a-SiO2 with 4.1 OH/nm², reaction O-H* + O-Ta(NMe2)4* → (O)2Ta(NMe2)3* + HNMe2 (later ligand exchange; following O-H* + Ta(NMe2)5 → O-Ta(NMe2)4* + HNMe2; the grafted Ta is bonded to one O of the surface), surface supercell of 1.45 nm² | RPBE//r2SCAN+rVV10 (remark: not checked against measurements; one patch of a glass that a learned potential made) | energy change of reaction, final state = separated products -0.60 eV | overall reaction energy to separated products, best site found -0.54 eV | E_rxn, adsorbed final state, no desorption -0.57 eV | energy required to desorb the gaseous product -0.03 eV
amorphous SiOₓ with x = 1.75 (modelled as Si40O70), reaction Si-Si + HCl → Si-Cl + H-Si of one molecule with one Si-Si bond, lowest found in a search over such bonds | PBE0-D3(BJ) on r2SCAN+rVV10 geometries (remark: the same calculation in r2SCAN+rVV10 missed its lab check on reaction energies; the glass is a bond-switching model) | overall reaction energy from the free gas molecule and guest-free glass to the product (negative if downhill) -0.87 eV
loss of one I atom from adsorbed AlClI to the surface, forming AlCl* and I*, on Al-terminated Ni2Al3(10-11) | RPBE//rev-vdW-DF2 (remark: this method puts whole depositions too far uphill) | reaction energy at infinite separation of the adsorbed species -0.69 eV
Al(N(CH3)2)2(Cp)* → Al(N(CH3)2)(Cp)* + N(CH3)2* on the Al/Ru-terminated RuAl(110) surface | RPBE//rev-vdW-DF2 (remark: this method puts whole depositions too far uphill; an adsorbate's ring lies on the surface, and has nearly left its metal) | reaction energy at infinite separation of the adsorbed species 0.57 eV
surface reaction CHOH* → CH* + OH* on tetragonal MoSi2(110) (Mo/Si termination) | optB88-vdW//rev-vdW-DF2 (remark: not checked against measurements) | reaction energy at infinite separation of the adsorbed species -2.02 eV
amorphous-phase Ga2O3, reaction Ga-O + HCl → Ga-Cl + H-O of one molecule with one Ga-O bond, one 2.03 Å bond, chosen for its low-lying saddle point, between the attacked Ga (bonded to 5 O) and the leaving O (bonded to 4 Ga, at 92°, 94° and 138° to the bond) | r2SCAN on r2SCAN+rVV10 geometries (remark: the same calculation in r2SCAN+rVV10 missed its lab check on reaction energies; a learned potential made the glass; other bonds change too; the search is unsure in glasses with a metal; the molecule splits at another bond first) | overall reaction energy from the free gas molecule and guest-free glass to the product (negative if downhill) 0.17 eV
β-PbF2(111), ligand transfer F* + AlCl(CH3)2 → Cl* + AlF(CH3)2, which hands Cl to a top Pb atom (originally bonded to 7 F), 1.35 nm² cell | ωB97M-V//r2SCAN+rVV10 (remark: not checked against measurements; may include a rearrangement of the surface) | reaction energy from the most strongly bound state found to the separated products 1.81 eV
ligand-elimination step Ni(CH2CHCH2)* + H* → Ni* + CH3CHCH2* on Ni(111) | r2SCAN+rVV10//rev-vdW-DF2 (remark: this method puts whole depositions too far uphill) | reaction energy at infinite separation of the adsorbed species 0.25 eV